Computed values

[PET-MAD, in a cluster expansion on structures that the potential relaxed and DFT didn't] BaAc7Sb5Te2Se (P4/mmm), pair: Se Te: antisite fraction at 1000 K from an MLIP-based cluster expansion = 66.7 %, E_ord (MLIP-CE) = -6 meV per atom
[PET-OMATPES, in a cluster expansion on structures that the potential relaxed and DFT didn't] MnNi8Zn3N3 (Pmmm), pair: Mn Ni: antisite fraction at 1000 K from an MLIP-based cluster expansion = 88.9 %, E_ord (MLIP-CE) = 1 meV per atom